DFT results

According to ωB97M-V//r²SCAN+rVV10, tricarbonyl(trimethylenemethane)ruthenium adsorbed on a full inhibitor layer of methanesulfonic acid (bound by MeSO3H + OH* → CH3SO3* + H2O; 0.7 per nm²) on methylated amorphous SiO2 with 2.8 Si-CH3/nm² and 1.4 OH/nm² (model of SiOCH) (A = 1.45 nm² per cell) (remark: not checked against measurements; one patch of a glass that a learned potential made; the slab may have a lower form) has an E_ads of the molecule (negative = bound) of -0.52 eV.